{"formula": "In-Ga-Zn oxide (amorphous, 3:1:1 metal atomic ratio)", "case": "O atom (neighbours Ga at 1.86 Å (which has 4 O), In at 2.09 Å (5 O), In at 2.17 Å (6 O), In at 2.60 Å (6 O)), non-defective cell, melt-quench realization 3", "xc": "HSE06 ΔSCF on r²SCAN geometries", "remark": "not checked against measurements; a learned potential made the glass", "core-level O 1s binding-energy shift (relative to its element's mean in the defect-free film) [eV]": 0.08}
{"formula": "sinoite (Si2N2O)", "case": "phosphorus-hydrogen pair (P_Si–H_i), charge 0, atom: O with 1 P at 1.61 Å and 1 Si at 1.65 Å, 1.6 Å from the defect", "xc": "HSE06 ΔSCF on r²SCAN geometries", "remark": "such values missed their lab check", "core-level O 1s binding-energy shift (relative to the perfect crystal) [eV]": 0.17}